{"formula": "Ru on the W site at the (112)[1-10] symmetric tilt grain boundary in C11b WSi₂", "case": "solute concentration at the boundary of 1 atom/0.82 nm²", "xc": "GGA-PBEsol", "remark": "not checked against measurements", "E_seg at the most stable segregation site, relative to a substitutional site in bulk WSi₂ (negative if bound) [eV]": -0.41}